Calculated properties

LiMgPtAs (space group F-43m, No. 216) by HSE06 → theoretical band gap 0.00 eV
stannite Cu2HgSiTe4 (space group I-42m, No. 121), +3% biaxial strain in the (110) plane, other dimensions held by HISS+SOC → theoretical band gap 0.75 eV